Calculated properties

Q: What does HSE give for As substituting for Al in rhombohedral aluminum fluoride?
A: The nearest-neighbour As–F distance, charge state -2 is 1.83 angstrom, the off-centre displacement of the As atom at charge -2 is 0.98 angstrom, the nearest-neighbour As–F distance, charge state -3 is 1.87 angstrom and the off-centre displacement of the As atom at charge -3 is 1.29 angstrom.

Task: estimate the r²SCAN result for As on F's site in CaF2 (space group Fm-3m).
Answer: nearest-neighbour As–F distance, charge state +4 1.85 angstrom, off-centre displacement of the As atom at charge +4 1.82 angstrom, nearest-neighbour As–F distance, charge state +3 1.92 angstrom, off-centre displacement of the As atom at charge +3 1.92 angstrom, nearest-neighbour As–F distance, charge state +2 1.91 angstrom and off-centre displacement of the As atom at charge +2 1.74 angstrom